DFT results

Within DD-r2SCAN, the Si vacancy in 3C-SiC (most stable geometry for each charge state) (remark: not checked against measurements) is found to have a triply degenerate eigenvalue of the elastic dipole tensor (q = -1, EF = Ev, > 0 for dilatation of the crystal) of 3.7 eV.

Within B2GP-PLYP-D3(BJ)//ωB97X-D3(BJ), the gas-phase dissociative ionization e⁻ + AlH(OH)2 → AlH(OH)⁺ + OH + 2 e⁻ (remark: not checked against measurements) is found to have a thermochemical threshold at 0 K of 12.56 eV.